Compound & Case & Functional & Remark & Result \\
\hline
amorphous oxide with a metal composition of In:Ga:Zn = 2:3:1 & O atom (bonded to 2 In, 1 Ga and 1 Zn; 2.82 Å from the defect) at an O vacancy holding one H (charge +1; as H on metal; the missing O was bonded to 2 In and 2 Ga; nearest metals In at 2.1 Å, Ga at 2.2 Å, Ga at 2.4 Å, In at 2.5 Å and Zn at 2.9 Å) & HSE06 on r²SCAN geometries & such values missed their lab check; a learned potential made the glass & ¹⁷O quadrupolar coupling constant C_Q 2.90 MHz \\
amorphous In-Zn oxide (In:Zn = 1:2) & O atom (bonded to 3 In and 1 Zn; 3.57 Å from the defect) at interstitial H (charge +1; as a hydroxyl; nearest metals Zn at 2.3 Å, Zn at 2.5 Å, In at 2.7 Å, In at 2.7 Å and In at 2.7 Å) & r²SCAN & such values missed their lab check; a learned potential made the glass; the sign means little, as η is near 1 & ¹⁷O quadrupolar coupling constant C_Q -1.79 MHz; quadrupolar asymmetry parameter η$_{Q}$ 0.94 \\
amorphous oxide of In and Ga in the atomic ratio 1:2 & O atom (bonded to 2 In and 1 Ga; 2.74 Å from the defect) at an O vacancy (charge +2; the missing O was bonded to 3 In and 1 Ga; nearest metals In at 2.3 Å, In at 2.3 Å, Ga at 2.5 Å, In at 2.9 Å and Ga at 3.6 Å) & HSE06 on r²SCAN geometries & such values missed their lab check; a learned potential made the glass; includes a lasting rearrangement of the glass & ¹⁷O quadrupolar coupling constant C_Q 6.10 MHz \\
amorphous oxide with a metal composition of In:Ga:Zn = 4:1:1 & O atom (bonded to 3 In; 3.13 Å from the defect) at an O vacancy (charge +2; the missing O was bonded to 2 In and 1 Ga; nearest metals In at 2.3 Å, Ga at 2.6 Å, In at 2.8 Å, Zn at 3.0 Å and In at 3.8 Å) & r²SCAN & such values missed their lab check; a learned potential made the glass & ¹⁷O quadrupolar coupling constant C_Q 4.09 MHz; quadrupolar asymmetry parameter η$_{Q}$ 0.41 \\